First-principles data

We ran HSE06 on r2SCAN geometries on an In atom (neighbours O at 2.08, 2.13, 2.16, 2.22 and 2.22 Å; nearest metal Zn at 3.22 Å; 2.46 Å from the defect) at an O vacancy (charge +1; the missing O was bonded to 2 In and 1 Ga; nearest metals Ga at 1.8 Å, In at 2.5 Å, In at 2.5 Å, Zn at 2.9 Å and Ga at 3.0 Å) in non-crystalline In–Ga–Zn oxide with [In]:[Ga]:[Zn] = 2:3:1 (remark: a learned potential made the glass; it may ionize in a larger cell; this form is never the stable one in HSE06) and found that its local s spin magnetization inside the PAW sphere is 0.016 electrons, its p-projected spin density integrated over the atomic PAW sphere is 0.007 electrons and its d component of the site-projected spin magnetisation (PAW sphere) is 0.004 electrons.
We ran LAK on r2SCAN geometries on a Zn atom (neighbours O at 1.92, 1.96, 1.97 and 2.10 Å; nearest metal Ga at 2.89 Å; 4.57 Å from the defect) at an O vacancy (charge +1; the missing O was bonded to 1 In and 2 Ga; nearest metals Ga at 1.7 Å, In at 2.7 Å, Ga at 2.9 Å, Ga at 3.0 Å and Zn at 3.1 Å) in non-crystalline In–Ga–Zn oxide with [In]:[Ga]:[Zn] = 1:2:1 (remark: a learned potential made the glass; this form is never the stable one in HSE06) and found that its local s spin magnetization inside the PAW sphere is 0.002 electrons, its p-projected spin density integrated over the atomic PAW sphere is 0.002 electrons and its d component of the site-projected spin magnetisation (PAW sphere) is 0.002 electrons.
We ran HSE06 on r2SCAN geometries on a Ga atom (neighbours O at 1.89, 1.90, 1.96 and 2.30 Å; nearest metal Zn at 2.78 Å; 1.51 Å from the defect) with the most spin in its sphere at an O vacancy (charge +1; the missing O was bonded to 1 Ga and 2 Zn; nearest metals Ga at 1.5 Å, Zn at 2.0 Å, Zn at 2.0 Å, Ga at 2.9 Å and Ga at 3.0 Å) in a-InGaZnO4 (cooling rate 3 K/ps) (remark: a learned potential made the glass; this form is never the stable one in HSE06) and found that its local s spin magnetization inside the PAW sphere is 0.106 electrons, its p-projected spin density integrated over the atomic PAW sphere is 0.099 electrons and its d component of the site-projected spin magnetisation (PAW sphere) is 0.009 electrons.
When a Zn atom (neighbours O at 1.87, 1.94 and 2.02 Å; nearest metal Ga at 2.63 Å; 1.96 Å from the defect) at an O vacancy (charge +1; the missing O was bonded to 2 In, 1 Ga and 1 Zn; nearest metals Ga at 1.8 Å, Zn at 2.0 Å, In at 2.5 Å, In at 3.0 Å and Ga at 3.5 Å) in non-crystalline In–Ga–Zn oxide with [In]:[Ga]:[Zn] = 5:1:3 is calculated with LAK on r2SCAN geometries (remark: a learned potential made the glass; this form is never the stable one in HSE06), the local s spin magnetization inside the PAW sphere is 0.029 electrons, the p-projected spin density integrated over the atomic PAW sphere is 0.056 electrons and the d component of the site-projected spin magnetisation (PAW sphere) is 0.021 electrons.
When a Zn atom (neighbours O at 1.83, 1.93 and 2.02 Å; nearest metal Zn at 2.65 Å; 6.43 Å from the defect) at an O vacancy holding one H (charge 0; as H on metal; the missing O was bonded to 1 In, 1 Ga and 2 Zn; nearest metals Zn at 1.9 Å, Ga at 2.0 Å, In at 2.1 Å, Zn at 2.3 Å and Zn at 3.4 Å) in amorphous In-Ga-Zn oxide (In:Ga:Zn = 1:1:2) is calculated with HSE06 on r2SCAN geometries (remark: a learned potential made the glass; it may ionize in a larger cell; this form is never the stable one in HSE06), the local s spin magnetization inside the PAW sphere is 0.005 electrons, the p-projected spin density integrated over the atomic PAW sphere is 0.009 electrons and the d component of the site-projected spin magnetisation (PAW sphere) is 0.009 electrons.
We ran HSE06 on r2SCAN geometries on an O atom (neighbours Ga at 1.92 Å (which has 4 O), Zn at 2.02 Å (4 O), Zn at 2.03 Å (3 O), Zn at 2.10 Å (5 O); 2.88 Å from the defect) at an O vacancy (charge +1; the missing O was bonded to 1 In and 3 Zn; nearest metals Zn at 1.7 Å, Zn at 1.9 Å, In at 2.1 Å, Zn at 2.5 Å and Ga at 3.6 Å) in non-crystalline In–Ga–Zn oxide with [In]:[Ga]:[Zn] = 1:1:4 (remark: a learned potential made the glass; it may ionize in a larger cell; this form is never the stable one in HSE06) and found that its local s spin magnetization inside the PAW sphere is 0.007 electrons and its p-projected spin density integrated over the atomic PAW sphere is 0.038 electrons.
We ran LAK on r2SCAN geometries on an O atom (neighbours Ga at 1.87 Å (which has 3 O), Ga at 1.87 Å (4 O), Ga at 1.93 Å (4 O); 3.18 Å from the defect) at an O vacancy (charge +1; the missing O was bonded to 2 Ga and 1 Zn; nearest metals Zn at 1.9 Å, Ga at 1.9 Å, Ga at 2.5 Å, Ga at 3.1 Å and Ga at 3.2 Å) in non-crystalline Ga-Zn oxide of metal composition Ga:Zn = 2:1 (remark: a learned potential made the glass; this form is never the stable one in HSE06) and found that its local s spin magnetization inside the PAW sphere is 0.008 electrons and its p-projected spin density integrated over the atomic PAW sphere is 0.052 electrons.
We ran HSE06 on r2SCAN geometries on a Zn atom (neighbours O at 1.92, 1.96, 1.96 and 2.07 Å; H at 1.79 Å; nearest metal Zn at 2.93 Å; 1.79 Å from the defect) at interstitial H (charge 0; as H on metal; nearest metals Zn at 1.7 Å, Zn at 1.8 Å, In at 2.3 Å, In at 2.7 Å and Zn at 3.5 Å) in non-crystalline In-Zn oxide of metal composition In:Zn = 1:2 (remark: a learned potential made the glass; this form is never the stable one in HSE06) and found that its local s spin magnetization inside the PAW sphere is -0.010 electrons, its p-projected spin density integrated over the atomic PAW sphere is -0.006 electrons and its d component of the site-projected spin magnetisation (PAW sphere) is 0.053 electrons.